DFT results

[PBE+D3(BJ)] NbS2Cl2 (C2/m, #12): mean spacing of the layers = 6.136 Å
[PBE+D3(BJ)] ordered Sn0.75Ge0.25S0.25Se1.75 (Pm, #6): mean spacing of the layers = 5.971 Å
[PBE+D3(BJ)] ordered In0.5Ga0.5S0.5Se0.5 (Cm, #8): mean spacing of the layers = 8.030 Å
[PBE+D3(BJ)] In3GaSe4 (Pm): mean spacing of the layers = 8.210 Å
[rev-vdW-DF2] ordered Sn0.5Ge0.5Sb2Te4 (P2/m, #10): mean spacing of the layers = 13.77 Å
[rVV10] MoSTe (Cm, #8): mean spacing of the layers = 6.842 Å
[PBE+D3(BJ)] ordered Hf0.5Ti0.5SSe (Pm, #6): mean spacing of the layers = 5.819 Å
[PBE+D3(BJ)] NbWSe4 (C2/m): mean spacing of the layers = 6.295 Å
[PBE+D3(BJ)] BiSbSeTe2 (P21/m, #11): mean spacing of the layers = 9.835 Å
[PBE+D3(BJ)] HfTiSe4 (C2/m): mean spacing of the layers = 5.971 Å
[r²SCAN+D3(BJ)] ordered Hf0.75Zr0.25Se2 (C2/m, #12): mean spacing of the layers = 6.191 Å
[PBE+D3(BJ)] HfSn3Se8 (P2/m): mean spacing of the layers = 6.030 Å
[PBE+D3(BJ)] WMo2S6 (Cm, #8): mean spacing of the layers = 5.997 Å
[PBE+D3(BJ)] Ta2PdS6 (C2/m, #12): mean spacing of the layers = 5.692 Å
[PBE+D3(BJ)] Bi2InSbTe3Se3 (Cm, #8): mean spacing of the layers = 9.731 Å
[PBE+D3(BJ)] SnGeSe4 (P2/m): mean spacing of the layers = 5.921 Å
[PBE+D3(BJ)] BiSbTe3 (P21/m, #11): mean spacing of the layers = 10.06 Å
[r²SCAN+D3(BJ)] ordered In0.75Ga0.25Te (Pm, #6): mean spacing of the layers = 8.792 Å
[PBE+D3(BJ)] ScSbTe3 (P2/m, #10): mean spacing of the layers = 10.07 Å
[PBE+D3(BJ)] MoSeTe (P21/m, #11): mean spacing of the layers = 6.596 Å
[rVV10] GePtS2Se2 (P2/m, #10): mean spacing of the layers = 5.560 Å
[r²SCAN+D3(BJ)] BiSb3Se3Te3 (Cm, #8): mean spacing of the layers = 10.07 Å
[PBE+D3(BJ)] SO6I2 (C2/c, #15): mean spacing of the layers = 4.120 Å
[PBE+D3(BJ)] CuSnO2 (P4mm, #99), 2D slab, 2 ML (remark: doubtful): mean spacing of the layers = 4.380 Å